DFT results

Within TASK, MnO2 [Pnnm] (at 4.5 GPa) is found to have a net magnetic moment μ of 1.00 μB per atom. Ti<sub>2</sub>TaNbN<sub>4</sub> (titanium tantalum niobium nitride) [I4/mmm] was studied in BLYP, where its mean atomic volume equals 10.7 Å3/atom.